{"formula": "clean Si₀.₅Ge₀.₅(100)-p(2×2) with buckled dimers", "case": "surface Si atom (bonded to Si and 2 Ge, and to Cl of the adsorbate; 0.7 Å below the adsorbate-free surface's top heavy atom) beside intact adsorbed MoO2Cl2, areal coverage of 0.82 per square nanometer", "xc": "r2SCAN+rVV10", "remark": "one random arrangement of the alloy; at best metastable, as a reacted form is lower", "bond length Si-Si [Å]": 2.36, "bond length Si-Ge [Å]": 2.40, "bond length Si-Cl (to the adsorbate) [Å]": 2.28}
{"formula": "clean C54-TiSi₂(001) slab", "case": "surface Si atom (bonded to 2 Si and 4 Ti, and to Si of the adsorbate; 0.1 Å above the adsorbate-free surface's top heavy atom; one of 2 alike) beside intact adsorbed SiF2, areal coverage of 0.64 per square nanometer", "xc": "r2SCAN+rVV10", "remark": "the thin slab distorts; the surface is metastable, as it has a lower form; a bond of the surface opens", "bond length Si-Si [Å]": 2.59, "shortest bond length Si-Ti [Å]": 2.64, "longest bond length Si-Ti [Å]": 3.01, "bond length Si-Si (to the adsorbate) [Å]": 2.29}